DFT results

compound  symmetry  method  volume [Å³ per atom]
InTiSrSi2  Cmc21  r²SCAN  23.3